{"compound": "Ca2RhF8(001)", "space_group": "C2/m", "system": "film thickness 8.5 Å", "method": "r²SCAN+D3(BJ)", "CBM depth below vacuum [eV]": 6.06}
{"compound": "ZnSnBi2(110)", "space_group": "I-42d", "system": "film thickness 4.6 Å", "method": "r²SCAN+SOC", "CBM depth below vacuum [eV]": 4.11}
{"compound": "Ag2GeS3(100)", "space_group": "Imm2", "system": "film thickness 7.6 Å", "method": "GGA-PBEsol", "CBM depth below vacuum [eV]": 4.87}
{"compound": "antifluorite Mg2C(111)", "system": "film thickness 18.8 Å", "method": "HSE", "CBM depth below vacuum [eV]": 1.75}
{"compound": "CsRb4Br5", "space_group": "I4/mmm", "system": "(001) surface, 17.3 Å film", "method": "r²SCAN+D3(BJ)", "CBM depth below vacuum [eV]": 1.12}
{"compound": "Rb2RuCl4Br2", "space_group": "I4/mmm", "system": "(100) surface, 7.1 Å film", "method": "HSE", "CBM depth below vacuum [eV]": 5.30}
{"compound": "PbSnTe2", "space_group": "Amm2", "system": "2D sheet, thickness of 3 layers", "method": "rev-vdW-DF2", "remark": "doubtful", "CBM depth below vacuum [eV]": 3.57}
{"compound": "USbAsO6", "space_group": "Cm", "system": "2D sheet, thickness of 2 layers", "method": "rVV10", "remark": "doubtful", "CBM depth below vacuum [eV]": 4.49}
{"compound": "AgSbS(100)", "space_group": "Pnma", "system": "film thickness 12.3 Å", "method": "LDA", "CBM depth below vacuum [eV]": 4.60}
{"compound": "Pb2SnS3(010)", "space_group": "Pmmn", "system": "film thickness 18.6 Å", "method": "BLYP", "CBM depth below vacuum [eV]": 2.87}
{"compound": "Ti2Sn3S4Se6", "space_group": "Cm", "system": "sheet, 1 layer", "method": "r²SCAN-L", "remark": "doubtful", "CBM depth below vacuum [eV]": 5.38}
{"compound": "InAlTe3(010)", "space_group": "Cc", "system": "film thickness 19.3 Å", "method": "HSE", "CBM depth below vacuum [eV]": 4.02}
{"compound": "LiBaGaP2", "space_group": "C2/m", "system": "(110) surface, 7.6 Å film", "method": "r²SCAN", "CBM depth below vacuum [eV]": 2.82}
{"compound": "CdHgZnTe3(11-20)", "space_group": "P3m1", "system": "film thickness 6.7 Å", "method": "HSE06@PBE", "CBM depth below vacuum [eV]": 3.65}
{"compound": "NaMg2InSe4(100)", "space_group": "I-42m", "system": "film thickness 6.2 Å", "method": "GGA-PBEsol", "CBM depth below vacuum [eV]": 3.95}
{"compound": "KAlS2", "space_group": "C2/c", "system": "(001) surface, 5.1 Å film", "method": "LDA", "remark": "doubtful: the cells may differ in a second way, such as a distortion that only some of them made, so their differences needn't come from the stated change", "CBM depth below vacuum [eV]": 2.20}
{"compound": "Al2BAs3", "space_group": "Imm2", "system": "(010) surface, 22.8 Å film", "method": "LAK", "CBM depth below vacuum [eV]": 3.84}
{"compound": "MgMnF4(001)", "space_group": "C2/c", "system": "film thickness 5.5 Å", "method": "r²SCAN", "CBM depth below vacuum [eV]": 2.48}
{"compound": "ordered InSe0.5S0.5(110)", "space_group": "Pmn21", "system": "film thickness 7.6 Å", "method": "r²SCAN", "CBM depth below vacuum [eV]": 4.64}
{"compound": "Ba3MoO6(010)", "space_group": "C2/m", "system": "film thickness 9.1 Å", "method": "r²SCAN+D3(BJ)", "remark": "doubtful: the cells may differ in a second way, such as a distortion that only some of them made, so their differences needn't come from the stated change", "CBM depth below vacuum [eV]": 2.86}
{"compound": "Ga2SiS(110)", "space_group": "I-42d", "system": "film thickness 7.8 Å", "method": "HSE", "CBM depth below vacuum [eV]": 3.77}
{"compound": "Hg3ZnSe2Te2(11-20)", "space_group": "R3m", "system": "film thickness 11.0 Å", "method": "AM05", "CBM depth below vacuum [eV]": 4.28}
{"compound": "Bi3SbSe6(010)", "space_group": "P21/m", "system": "film thickness 8.2 Å", "method": "HSE", "CBM depth below vacuum [eV]": 3.72}
{"compound": "Pb4CdS5(100)", "space_group": "Immm", "system": "film thickness 4.1 Å", "method": "HSE", "remark": "doubtful: the cells may differ in a second way, such as a distortion that only some of them made, so their differences needn't come from the stated change", "CBM depth below vacuum [eV]": 2.86}
{"compound": "InGa3Se3S", "system": "2D sheet", "method": "optPBE-vdW", "CBM depth below vacuum [eV]": 4.32}
{"compound": "HgZn4S2Te3(010)", "space_group": "Cm", "system": "film thickness 6.2 Å", "method": "HSE", "CBM depth below vacuum [eV]": 3.42}
{"compound": "InGa3N2As2", "space_group": "Cm", "system": "(010) surface, 5.4 Å film", "method": "r²SCAN+D3(BJ)", "CBM depth below vacuum [eV]": 4.50}
{"compound": "Sc2O2ClBr", "system": "Se substituting for Br in a sheet, 1 in 4", "method": "HSEsol", "remark": "doubtful", "CBM depth below vacuum [eV]": 6.08}
{"compound": "K2Li2HfSe4(010)", "space_group": "C2/m", "system": "film thickness 8.0 Å", "method": "r²SCAN", "CBM depth below vacuum [eV]": 2.37}
{"compound": "ordered Mg0.5Cd0.5O(010)", "space_group": "Pmmn", "system": "film thickness 9.0 Å", "method": "HSE", "CBM depth below vacuum [eV]": 2.98}
{"compound": "CdIn4Sb4S(11-20)", "space_group": "R3m", "system": "film thickness 6.8 Å", "method": "HSEsol", "CBM depth below vacuum [eV]": 4.22}
{"compound": "Ca2MoO5(100)", "space_group": "C2", "system": "film thickness 8.6 Å", "method": "HSE", "CBM depth below vacuum [eV]": 1.88}